First-principles data

With PBEsol, we obtain for intermetallic Ni3Fe (R-3m, no. 166) (pressurized to 9 GPa) a magnetization M of 1.0 μB/atom. In experiments on Ni3Fe (Cu3Au type, Pm-3m) at ambient pressure, the saturation moment per atom is 1.2 μB (0 K, ordered state). Calculations on Ni9Pt2Mn (P4/mmm) with PBEsol yield a magnetization M of 0.8 μB/atom. With r2SCAN, we obtain for RbCrSe2O6 (P63mc, no. 186) a magnetization M of 0.3 μB/atom. With PBEsol, we obtain for vanadium gallium telluride (V4GaTe8) (F-43m, no. 216) a magnetization M of 0.4 μB/atom.